{"compound": "alpha-cristobalite silica", "system": "(001)-oriented surface, 8.8 Å film", "method": "DFT (PBE)", "surface formation energy [J/m^2]": 1.88, "expt.": "SiO2 (phase not stated): mean surface energy 0.307 J/m² (silica)"}
{"compound": "cinnabar-type mercury selenide", "system": "(10-10)-oriented surface, 13.5 Å film", "method": "PET-MAD-S 1.6 (machine-learned potential)", "surface formation energy [J/m^2]": 0.35}
{"compound": "rutile VO2", "space_group": "P42/mnm", "system": "(001) surface, 5.6 Å film", "method": "DFT (PBEsol)", "surface formation energy [J/m^2]": 1.24}
{"compound": "Al3NPAs", "space_group": "P3m1", "system": "(11-20)-oriented surface, 7.3 Å film", "method": "SCAN", "remark": "doubtful: it includes the strain energy of another functional's geometry", "surface formation energy [J/m^2]": 0.43}
{"compound": "hcp osmium", "system": "(10-11)-oriented surface, 12.5 Å film", "method": "revPBE", "remark": "doubtful: it includes the strain energy of another functional's geometry", "surface formation energy [J/m^2]": 3.33}
{"compound": "hcp zirconium", "system": "(11-20)-oriented surface, 9.6 Å film", "method": "DFT (r2SCAN)", "surface formation energy [J/m^2]": 1.75, "expt.": "Zr (α (hcp), P63/mmc): mean surface energy 1.9 J/m²"}
{"compound": "hcp nickel", "space_group": "P63/mmc", "system": "(0001)-oriented surface, 12.3 Å film", "method": "DFT (PBE)", "surface formation energy [J/m^2]": 1.83, "expt.": "Ni (Fm-3m): mean surface energy 2.28 J/m²"}
{"compound": "CsCl-type cesium iodide", "system": "(110)-oriented surface, 19.1 Å film", "method": "rSCAN", "remark": "doubtful: it includes the strain energy of another functional's geometry", "surface formation energy [J/m^2]": 0.13}
{"compound": "PtNiSi", "space_group": "F-43m", "system": "(110)-oriented surface, 3.9 Å film", "method": "PET-OMat-S (machine-learned potential)", "surface formation energy [J/m^2]": 1.54}
{"compound": "InBi (indium bismuthide)", "space_group": "P63/mmc", "system": "(10-10)-oriented surface, 14.4 Å film", "method": "DFT-LDA", "remark": "doubtful: it includes the strain energy of another functional's geometry", "surface formation energy [J/m^2]": 0.34}
{"compound": "SnCd2F6", "space_group": "I4/mmm", "system": "(100) surface, 5.9 Å film", "method": "optB88-vdW", "remark": "doubtful: it includes the strain energy of another functional's geometry", "surface formation energy [J/m^2]": 0.59}
{"compound": "HfMoSi", "space_group": "Pnma", "system": "(001)-oriented surface, 8.1 Å film", "method": "PET-MAD-S 1.6 (machine-learned potential)", "surface formation energy [J/m^2]": 2.69}